DFT results

We ran LAK + Boltzmann transport with a constant mean free path on LaRh3Si2 (P6/mmm) (r2SCAN structure) (remark: the same calculation in r2SCAN missed its lab check; so anisotropic that a polycrystal's value can lie far from the mean) and found that its apparent carrier conc. n_Hall at 295 K (from magnitude of avg. R_H) is 3.22 ×10²² cm⁻³ and its μ_H/λ at 295 K (mean free path λ in nm) is 1.08 cm2/V·s.